DFT results

[ωB97M-V//r2SCAN+rVV10] non-crystalline SiO2 with 4.1 surface OH groups per square nanometer, reaction O-H* + HfCl4 → O-HfCl3* + HCl, 1.45 nm² supercell (remark: not checked against measurements; one patch of a glass that a learned potential made; the slab has a lower form): E(adsorbed products) − E(separated reactants) = -1.16 eV, reaction energy including product desorption, relative to the separated reactants = -0.67 eV, energy cost of desorbing the volatile by-product = 0.49 eV
[r2SCAN] wurtzite AlN with 8.33% Mg and 8.33% Si on the cation sublattice, (0001) thin film under +1% biaxial strain, one quasirandom Al40Mg4Si4N48 supercell, monodomain state (remark: not checked against measurements): C11 = 371 GPa, C12 = 119 GPa, C13 = 103 GPa, C33 = 334 GPa, C44 = 121 GPa
[ωB97M-V//ωB97X-D3(BJ)] the gas-phase dissociative ionization e⁻ + ZnMe(SiMe3) → Zn(SiMe3) + CH3⁺ + 2 e⁻ (remark: not checked against measurements): minimum energy thermochemically required for the reaction at 0 K = 12.75 eV
[LDA on r2SCAN+rVV10 geometries] cubic-derived (Fm-3m) HfO2 (100) film with 2 layers of metal ions and vacuum on both sides, clean surface, symmetry-constrained (remark: not checked against measurements; keeps its phase only while its symmetry is held): surface energy per unit area (mean of both faces) = 3.27 J/m2, energy difference E − Em (m: bulk monoclinic P21/c phase) = 2758.4 meV per cation, absolute vacuum-level difference between the two surfaces = 0.00 eV
[PBEsol on r2SCAN+rVV10 geometries] rutile TiO2 with 1 Al for Ti and 1 F for O in 8 formula units, lowest arrangement found, (101) film clamped to the lattice of IrO2, space group P1, the ideal rutile cell's axes (remark: this method missed its lab check; for one orientation of the dopants): high-frequency dielectric constant along a = 6.47, ion-clamped dielectric constant along b = 6.27, clamped-ion dielectric constant in the c direction = 7.40
[PBEsol] Li5Sn2 in R-3m, r2SCAN structure: ρ₀λ product along a (constant mean free path approximation) = 23.7 ×10⁻¹⁶ Ω m², ρ₀λ product along c (constant mean free path approximation) = 24.2 ×10⁻¹⁶ Ω m², ρλ (constant λ, from direction-averaged σ) = 23.9 ×10⁻¹⁶ Ω m²
[r2SCAN-D4//ωB97X-D3(BJ)] gaseous TeBr, name: tellurium monobromide (remark: not checked against measurements): vertical IE = 8.61 eV, adiabatic ionization energy = 8.60 eV, EA (vertical) = 2.11 eV, EA (adiabatic) = 2.25 eV, VDE of the anion = 2.28 eV
[r2SCAN + transition-state theory] an O vacancy in amorphous InGaZnO4, 168-atom sample no. 2 (remark: a learned potential made the glass; not checked against measurements): log D (base 10, D in cm²/s) at 100 °C with EF pinned at the CBM and trapping in the 0 charge state = -16.8, log D (base 10, D in cm²/s) at 200 °C with EF pinned at the CBM and trapping in the 0 charge state = -13.6, log D (base 10, D in cm²/s) at 300 °C with EF pinned at the CBM and trapping in the 0 charge state = -11.6, log D (base 10, D in cm²/s) at 400 °C with EF pinned at the CBM and trapping in the 0 charge state = -10.2
[PBEsol ΔSCF on r2SCAN+rVV10 geometries] AlN(10-10) (clean surface), C atom (bonded to 3 H and Si; one of 3 alike) of intact adsorbed SiMe3(NMe2), θ = 1.08 nm⁻² (remark: not checked against measurements; at best metastable, as a reacted form is lower): C 1s binding energy shift vs. C bound to 3 H and Si in gas-phase DMATMS = -0.61 eV
[rev-vdW-DF2] reaction Ti(N(CH3)2)3(NH2)(Cp)* → Ti(N(CH3)2)3Cp(NH)* + H* on N/Ti-terminated TiN(100): N-H bond length in the transition state (breaking bond) = 1.45 Å, magnitude of the imaginary vibrational wavenumber at the saddle point, slab kept rigid = 1211 cm⁻¹, transition-state net Bader charge of the adsorbate = -0.81 e, zero-point energy correction to the forward activation energy = -0.16 eV
[r2SCAN+rVV10] NH2 on a free-standing MoS2 monolayer, not dissociated, surface concentration 0.72E14 cm-2: shortest adsorbate-surface N(ads)···S(surf) contact (non-bonded) = 2.84 Å, maximum change in N–H bond length upon adsorption = 0.001 Å
[RPBE ΔSCF on r2SCAN+rVV10 geometries] RuAl(110) (clean surface), F atom (bonded to W, and to Al of the surface; F-W 2.05 Å, F-surface Al 1.89 Å; one of 2 alike) of intact adsorbed WF6, θ = 1.00 nm⁻² (remark: its lab check passed, but had no case like this; partly dissociated, with a bond stretched by over 18%; at best metastable, as a reacted form is lower): binding energy of the F 1s photoemission line (zero at the Fermi level, calibrated using one measured line) = 684.99 eV